Computed values

Within ωB97X-D3(BJ), gaseous CoF⁺ (quartet, cation of: cobalt monofluoride) is found to have a Co-F distance of 1.688 Å.